compound & symmetry & case & method & surface energy γ [J/m²] \\
\hline
Nb1 S4 V1(100) surface & No. 65 & 16.4 Å film & DFT (PBEsol) & 0.47 \\